Computed values

Compound & Space group & Case & Functional & Remark & Direction-averaged hole mass m_h (harmonic mean) [mₑ] & Strain-induced change in total energy [meV/atom] \\
\hline
SnGe₄SeTe₄ & No. 8 & (100) plane strained biaxially by -3%, remaining dimensions unchanged & rVV10 & doubtful & 0.154 & 14.01 \\